Simulation summary

compound; symmetry; system; method; calculated maximum gap around the Fermi energy [eV]; calculated energy gap between occupied and unoccupied states [eV]
NaO₂Cl; C2/c; -; HSE06; 4.415; 4.415
stannite Cu2HgSiTe4; I-42m; S substituting for Te, 1 in 16; HSE06; 0.804; 0.804